Compound  Symmetry  System  Theory  Remark  Result
Ti3Sb  Cmme  (110) facet  r²SCAN  -  work function 3.97 eV
Rb2BeH4  Pnma  (102) facet  r²SCAN  -  surface energy 0.29 J/m²
Sc3SiSb  I4/mmm  -  r²SCAN  -  density 4.21 g/cm³; energy above competing phases 116 meV/atom; cohesive energy 4.66 eV/atom; states at Fermi level 0.69 per eV per atom
In2HfBr6  Fm-3m  (210) facet  r²SCAN  perhaps lowered by a distortion  surface energy 0.06 J/m²
PbNb2Mo4S12  Pnnm  -  r²SCAN+rVV10  -  magnetic moment 0.00 μB per atom
ZnAl2SiN4  Pmn2_1  -  HSE  -  calculated least direct gap 5.36 eV; density 4.08 g/cm³; energy above competing phases -5 meV/atom
Mo12C  P4/nmm  (001) surface  r²SCAN  -  surface energy 1.94 J/m²
Sr5La2Pd17  P3m1  neutral Pd vacancy, Pd-rich regime  r²SCAN  -  formation energy 1.16 eV